Calculated properties

Calculations on one Nb atom filling a single Al vacancy 4.2 Å beneath the Al/Ru-terminated (110) facet of RuAl with rev-vdW-DF2 yield a height of Nb above the clean surface's top atoms of -4.20 Å, a displacement of Nb from the lattice site of 0.01 Å, a distance from Nb to the nearest Ru of 2.62 Å, a distance from Nb to the nearest Al of 3.00 Å, a Bader charge of Nb of 1.22 e and a largest displacement of a host atom of 0.08 Å.